Formula & Symmetry & System & Method & Result \\
\hline
Mn$_3$CoGa$_4$ & No. 123 & lattice parameters set to Mn$_3$CoAl$_4$ values & GGA-PBEsol & electronic density of states near the Fermi level (within about 0.2 eV) 0.457 states/eV per atom; spin polarization P close to the Fermi level -27.07 %; largest on-site spin moment 2.328 μB \\
LaFeSn$_2$ & No. 63 & - & MS-PBEl & electronic density of states near the Fermi level (within about 0.2 eV) 0.608 states/eV per atom; spin polarization P close to the Fermi level -40.61 %; largest on-site spin moment 2.460 μB \\
TlSb$_2$ & No. 191 & lattice parameters set to TlBi$_2$ values & r²SCAN & electronic density of states near the Fermi level (within about 0.2 eV) 0.516 states/eV per atom \\
Pt$_3$Ag$_7$ & No. 12 & (001) biaxial strain, ε = +0.75% & GGA-PBEsol & electronic density of states near the Fermi level (within about 0.2 eV) 0.377 states/eV per atom; total energy per atom referenced to zero strain 1.058 meV atom⁻¹; average in-plane stress (σ$_{xx}$ + σ$_{yy}$)/2 (tensile > 0) 1.393 GPa \\
AgCu & R-3m & - & HSE & electronic density of states near the Fermi level (within about 0.2 eV) 0.230 states/eV per atom; average band velocity magnitude at E$_F$ 15.36 10⁵ m/s \\
Sc$_2$Mg$_3$Ge & No. 6 & lattice parameters set to Sc$_2$Pb$_3$Ge values & MGGAC & electronic density of states near the Fermi level (within about 0.2 eV) 0.388 states/eV per atom \\
Ti3Co2Au3 & P-62m & +1.12% shear strain between [11-20] and [0001] & DFT-LDA & electronic density of states near the Fermi level (within about 0.2 eV) 0.732 states/eV per atom; total energy per atom referenced to zero strain 0.309 meV atom⁻¹; shear stress 0.627 GPa \\
SrCaAs4 & C2/m & - & r²SCAN & electronic density of states near the Fermi level (within about 0.2 eV) 0.358 states/eV per atom \\